Simulation summary

| formula | case | theory | length of the new Ge-O bond in the product [Å] | length of the new Ge-H bond in the product [Å] |
|---|---|---|---|---|
| Ge(111), with one H on each top Ge atom | etch step (*Ge)3Ge(OH) + H2O(g) → (*Ge)2Ge(OH)2 + *GeH (H2O breaking the Ge-Ge back bond), 1.25 nm² cell | r²SCAN+rVV10 | 1.80 | 1.54 |